Computed values

Task: estimate the HSE06 result for Rh substituting for Ti (Rh(Ti)) in ilmenite NiTiO₃ (substituted fraction x = 1/8) (remark: not the ground state; doubtful).
Answer: calculated largest energy gap near the Fermi level 1.983 eV, calculated energy separation between the highest filled and lowest empty states 1.093 eV, net spin magnetization integrated over the cell 15 μ_B and maximum site-projected spin moment 1.715 μ_B

Task: estimate the PBEsol result for the (110) surface of LaCoPdP2 in P4/nmm (8.2 Å film).
Answer: calculated energy band gap 0.00 eV